Calculated properties

Ca2CdAl7 [P4mm] | PBEsol | elastic constant C33 139.4 GPa | elastic constant C44 34.82 GPa | Poisson's ratio (Hill average) 0.267 | longitudinal speed of sound in a polycrystal 5.833 km/s | transverse speed of sound in a polycrystal 3.290 km/s | elastic Debye temperature 395.4 K
GaAl2P3 [Imm2], +2% uniaxial strain along [100], other dimensions held | HSE06 | computed smallest direct gap 2.690 eV